film of full-Heusler Co2FeAl (110) on orthorhombic Pd3B (001) by r2SCAN+rVV10 → work of separation 3.98 J/m², shortest distance across 1.99 Å, contact potential -0.11 eV
TaGe2 on ZnO(10-10) by DFT-r2SCAN → interface energy 0.13 J/m²